Simulation summary

[r²SCAN] SrCuPuSe4 (P21/m): local magnetic moment on Cu = -0.10 μ_B, local magnetic moment on Pu = 4.58 μ_B